A vacancy of Si next to interstitial H in 4H-SiC (P63mc) (4H polytype, charge -1, spin 1, on the hexagonal site of Si, about C3v symmetry, nucleus: Si with 4 C at 1.83 to 1.91 Å, 1.83 Å from the atom with the most spin, mean of 6 alike) was studied in r2SCAN on HSE06 geometries (remark: the isotropic part lacks core polarization), where its isotropic part of the ²⁹Si hyperfine tensor equals 11.0 MHz and its b(²⁹Si) (A∥ = a + 2b) equals -0.43 MHz. Within r2SCAN on HSE06 geometries, the In-Si pair (In_Si–Si_i) in Si (charge 0, spin 1/2, about Cs symmetry, nucleus: Si with 4 Si at 2.35 to 2.37 Å, 2.8 Å from the atom with the most spin) (remark: probably depends on the cell's size; the isotropic part lacks core polarization) is found to have an isotropic part of the ²⁹Si hyperfine tensor of -87.1 MHz and a b(²⁹Si) (A∥ = a + 2b) of 0.36 MHz.